DFT results

Within DFT (r2SCAN), BaMg₃Pd [Pm3̄m] is found to have a number of electrons in occupied 5p states per Ba atom of 6.0, a DOS-weighted average of E − EF over occupied Ba 5p states of -14.11 eV, a number of electrons in occupied 4d states per Pd atom of 9.8 and a DOS-weighted average of E − EF over occupied Pd 4d states of -3.30 eV. Sc₃Ag₂Zn₃ [P6̄2m] was studied in DFT (r2SCAN), where its number of electrons in occupied 3d states per Sc atom equals 2.0, its DOS-weighted average of E − EF over occupied Sc 3d states equals -1.66 eV, its number of electrons in occupied 4d states per Ag atom equals 9.7, its DOS-weighted average of E − EF over occupied Ag 4d states equals -5.75 eV, its number of electrons in occupied 3d states per Zn atom equals 10 and its DOS-weighted average of E − EF over occupied Zn 3d states equals -7.27 eV. SrLaO₂I [Cmcm] was studied in r2SCAN+rVV10, where its number of electrons in occupied 5d states per La atom equals 1.4, its barycentre of the filled part of the La 5d band referenced to the valence band edge Ev equals -1.62 eV, its number of electrons in occupied 4f states per La atom equals 0.2, its barycentre of the filled part of the La 4f band referenced to the valence band edge Ev equals -0.75 eV, its number of electrons in occupied 2p states per O atom equals 4.9 and its barycentre of the filled part of the O 2p band referenced to the valence band edge Ev equals -0.97 eV. YCrTiO₆ [Cc] was studied in r2SCAN+U, where its number of electrons in occupied 4d states per Y atom equals 1.0, its barycentre of the filled part of the Y 4d band referenced to the valence band edge Ev equals -3.36 eV, its number of electrons in occupied 3d states per Cr atom equals 3.8, its barycentre of the filled part of the Cr 3d band referenced to the valence band edge Ev equals -4.02 eV, its number of electrons in occupied 3d states per Ti atom equals 1.9 and its barycentre of the filled part of the Ti 3d band referenced to the valence band edge Ev equals -3.47 eV. Within DFT (r2SCAN), Zr₂TaC₃ [I4/mmm] is found to have a number of electrons in occupied 4d states per Zr atom of 2.8, a number of electrons in occupied 5d states per Ta atom of 3.6, a number of electrons in occupied 2p states per C atom of 3.3 and a DOS-weighted average of E − EF over occupied C 2p states of -3.59 eV. Rh₂Zn₅Ga [Pbam] was studied in DFT (r2SCAN), where its number of electrons in occupied 4d states per Rh atom equals 8.7, its DOS-weighted average of E − EF over occupied Rh 4d states equals -2.71 eV, its number of electrons in occupied 3d states per Zn atom equals 10, its DOS-weighted average of E − EF over occupied Zn 3d states equals -7.83 eV, its number of electrons in occupied 4s states per Ga atom equals 1.3 and its DOS-weighted average of E − EF over occupied Ga 4s states equals -7.63 eV. C12H18N2O4 [P-1] was studied in r2SCAN+rVV10, where its number of electrons in occupied 2p states per C atom equals 2.8, its barycentre of the filled part of the C 2p band referenced to the valence band edge Ev equals -5.11 eV, its number of electrons in occupied 1s states per H atom equals 0.7, its barycentre of the filled part of the H 1s band referenced to the valence band edge Ev equals -5.64 eV, its number of electrons in occupied 2p states per O atom equals 4.7 and its barycentre of the filled part of the O 2p band referenced to the valence band edge Ev equals -2.93 eV. Ba₃Ti₂TaO₉ [P3̄m1] was studied in r2SCAN+U, where its number of electrons in occupied 5p states per Ba atom equals 5.9, its DOS-weighted average of E − EF over occupied Ba 5p states equals -13.16 eV, its number of electrons in occupied 3d states per Ti atom equals 2.0, its DOS-weighted average of E − EF over occupied Ti 3d states equals -4.83 eV, its number of electrons in occupied 5d states per Ta atom equals 2.4 and its DOS-weighted average of E − EF over occupied Ta 5d states equals -6.31 eV. Sc₄FeRu₃ [I4/mmm] was studied in DFT (r2SCAN), where its number of electrons in occupied 3d states per Sc atom equals 1.8, its DOS-weighted average of E − EF over occupied Sc 3d states equals -1.85 eV, its number of electrons in occupied 3d states per Fe atom equals 6.6, its DOS-weighted average of E − EF over occupied Fe 3d states equals -2.58 eV, its number of electrons in occupied 4d states per Ru atom equals 7.6 and its DOS-weighted average of E − EF over occupied Ru 4d states equals -1.81 eV. Within r2SCAN+rVV10, C₈H₄O₈Pb₂ [P1̄] is found to have a number of electrons in occupied 6s states per Pb atom of 1.9, a barycentre of the filled part of the Pb 6s band referenced to the valence band edge Ev of -5.19 eV, a number of electrons in occupied 6p states per Pb atom of 0.9, a barycentre of the filled part of the Pb 6p band referenced to the valence band edge Ev of -3.70 eV, a number of electrons in occupied 1s states per H atom of 0.7 and a barycentre of the filled part of the H 1s band referenced to the valence band edge Ev of -5.29 eV. Within DFT (r2SCAN), La₄Zn₃Al [R3̄m] is found to have a number of electrons in occupied 5d states per La atom of 2.6, a DOS-weighted average of E − EF over occupied La 5d states of -1.61 eV, a number of electrons in occupied 4f states per La atom of 0.2, a DOS-weighted average of E − EF over occupied La 4f states of -0.94 eV, a number of electrons in occupied 3d states per Zn atom of 9.9 and a DOS-weighted average of E − EF over occupied Zn 3d states of -7.20 eV. Cs3Pr3NpS8 [R-3m] was studied in r2SCAN+rVV10, where its number of electrons in occupied 3p states per S atom equals 4.8 and its barycentre of the filled part of the S 3p band referenced to the valence band edge Ev equals -1.67 eV. Within DFT (r2SCAN), Ag₂Ti₄O₉ [C2/m] is found to have a number of electrons in occupied 4d states per Ag atom of 9.8, a barycentre of the filled part of the Ag 4d band referenced to the valence band edge Ev of -2.25 eV, a number of electrons in occupied 3d states per Ti atom of 2.0, a barycentre of the filled part of the Ti 3d band referenced to the valence band edge Ev of -4.29 eV, a number of electrons in occupied 2p states per O atom of 4.9 and a barycentre of the filled part of the O 2p band referenced to the valence band edge Ev of -3.66 eV. Within DFT (r2SCAN), RhPtIn4 [P4/mmm] is found to have a number of electrons in occupied 5p states per In atom of 1.9 and a DOS-weighted average of E − EF over occupied In 5p states of -3.44 eV. V6O11 [P-1] was studied in r2SCAN+U, where its number of electrons in occupied 3d states per V atom equals 3.0, its barycentre of the filled part of the V 3d band referenced to the valence band edge Ev equals -3.53 eV, its number of electrons in occupied 2p states per O atom equals 4.9 and its barycentre of the filled part of the O 2p band referenced to the valence band edge Ev equals -4.61 eV. Within DFT (r2SCAN), ScPd₈In₂ [C2/m] is found to have a number of electrons in occupied 5p states per In atom of 2.0 and a DOS-weighted average of E − EF over occupied In 5p states of -3.70 eV. Mg₁₇PtAl₁₁ [Cm] was studied in DFT (r2SCAN), where its number of electrons in occupied 5d states per Pt atom equals 9.3, its DOS-weighted average of E − EF over occupied Pt 5d states equals -3.90 eV, its number of electrons in occupied 3p states per Al atom equals 3.1 and its DOS-weighted average of E − EF over occupied Al 3p states equals -3.21 eV. Fe₆GeB₂ [Immm] was studied in DFT (r2SCAN), where its number of electrons in occupied 3d states per Fe atom equals 6.8, its DOS-weighted average of E − EF over occupied Fe 3d states equals -2.95 eV, its number of electrons in occupied 4s states per Ge atom equals 1.4, its DOS-weighted average of E − EF over occupied Ge 4s states equals -10.27 eV, its number of electrons in occupied 4p states per Ge atom equals 3.2 and its DOS-weighted average of E − EF over occupied Ge 4p states equals -4.85 eV. Within DFT (r2SCAN), LaPt₄Sn₁₂ [Im3̄] is found to have a number of electrons in occupied 5d states per La atom of 2.1, a DOS-weighted average of E − EF over occupied La 5d states of -2.28 eV, a number of electrons in occupied 4f states per La atom of 0.2, a DOS-weighted average of E − EF over occupied La 4f states of -1.09 eV, a number of electrons in occupied 5d states per Pt atom of 9.0 and a DOS-weighted average of E − EF over occupied Pt 5d states of -3.67 eV. Within r2SCAN+rVV10, KAgSeCl₆ [P312] is found to have a number of electrons in occupied 3p states per K atom of 6.0, a barycentre of the filled part of the K 3p band referenced to the valence band edge Ev of -12.37 eV, a number of electrons in occupied 4d states per Ag atom of 9.9, a barycentre of the filled part of the Ag 4d band referenced to the valence band edge Ev of -1.53 eV, a number of electrons in occupied 4p states per Se atom of 2.9 and a number of electrons in occupied 3p states per Cl atom of 5.4. KNa₄Cu₃F₁₂ [Im3̄] was studied in DFT (r2SCAN), where its number of electrons in occupied 3p states per K atom equals 6.0, its DOS-weighted average of E − EF over occupied K 3p states equals -11.69 eV, its number of electrons in occupied 3d states per Cu atom equals 8.8, its DOS-weighted average of E − EF over occupied Cu 3d states equals -2.19 eV, its number of electrons in occupied 2p states per F atom equals 5.7 and its DOS-weighted average of E − EF over occupied F 2p states equals -3.28 eV. Rb₃La(PO₄)₂ [P3̄m1] was studied in DFT (r2SCAN), where its number of electrons in occupied 4p states per Rb atom equals 6.0, its barycentre of the filled part of the Rb 4p band referenced to the valence band edge Ev equals -9.12 eV, its number of electrons in occupied 5d states per La atom equals 1.2, its barycentre of the filled part of the La 5d band referenced to the valence band edge Ev equals -3.57 eV, its number of electrons in occupied 4f states per La atom equals 0.2 and its barycentre of the filled part of the La 4f band referenced to the valence band edge Ev equals -2.31 eV. Within DFT (r2SCAN), ScAuZn3 [Imm2] is found to have a number of electrons in occupied 3d states per Sc atom of 2.3, a DOS-weighted average of E − EF over occupied Sc 3d states of -2.05 eV, a number of electrons in occupied 5d states per Au atom of 9.7, a DOS-weighted average of E − EF over occupied Au 5d states of -5.34 eV, a number of electrons in occupied 3d states per Zn atom of 10 and a DOS-weighted average of E − EF over occupied Zn 3d states of -7.74 eV. Within DFT (r2SCAN), Sc₂Pd₄GaSn [R3̄m] is found to have a number of electrons in occupied 4p states per Ga atom of 2.5, a DOS-weighted average of E − EF over occupied Ga 4p states of -3.19 eV, a number of electrons in occupied 5s states per Sn atom of 1.4, a DOS-weighted average of E − EF over occupied Sn 5s states of -8.17 eV, a number of electrons in occupied 5p states per Sn atom of 3.1 and a DOS-weighted average of E − EF over occupied Sn 5p states of -3.40 eV.